PET-OMat-S (machine-learned potential) gives Co4Ru3Sn2 [P-3m1] (remark: not the ground state) a minimum optical phonon frequency ω_min at the Γ point (imaginary modes negative) of 64.56 cm-1.